Computed values

protolytic elimination of HCl from TiCl4 + H2O2 to form Ti(OOH)Cl3 in the gas phase by PW6B95-D3(BJ)//ωB97X-D3(BJ) (remark: the same calculation in ωB97M-V missed its lab check on transition metals' reaction enthalpies) -> ΔH_rxn at 298 K -6.2 kJ mol⁻¹
silylation channel of the gas-phase SiH2Cl2 + Si2Cl6 reaction leading to SiH2ClSiCl3 + SiCl4 by r²SCAN-D4//ωB97X-D3(BJ) (remark: not checked against measurements) -> ΔH_rxn at 298 K 6.5 kJ mol⁻¹
the gas-phase reaction Mo(NtBu)2(NMe2)2 + H2O → Mo(NtBu)2(NMe2)(OH) + HNMe2 by ωB97M(2)//PBE0-D3(BJ) (remark: not checked against measurements) -> enthalpy of reaction at 298 K -13.4 kJ mol⁻¹
gas-phase reaction Sb(NiPr2)3 → SbH(NiPr2)2 + iPrN=CMe2 by r²SCAN-D4//PBE0-D3(BJ) (remark: not checked against measurements) -> enthalpy of reaction at 298 K 56.8 kJ mol⁻¹